1. LaOH in Fddd, No. 70, at 12 GPa: GGA-PBEsol calculated minimum direct energy gap 1.869 eV
2. Sn$_{2}$CdO$_{5}$ in Cmcm, No. 63, in the unit cell of ZnSn$_{2}$O$_{5}$: GGA-PBEsol calculated minimum direct energy gap 0.767 eV